DFT-PBEsol gives the band of the rock of CH2 bonded to C and Si (mixed with the rock of CH2 bonded to two C; one mode per cell) at the reacting site after the step O-H* + O-Si(nPr)Cl2* → (O)2Si(nPr)Cl* + HCl (earlier: Si(nPr)Cl3 binds at O-H and loses Cl as HCl) on amorphous SiO2 surface model (OH coverage = 4.1 nm⁻²) (1.5 nm² per periodic cell) (remark: such values missed their lab check in r2SCAN+rVV10; one small patch, and a learned potential made the glass; the product may have lower forms; less sure, as it couples to atoms that were held) a harmonic frequency of 649 1/cm.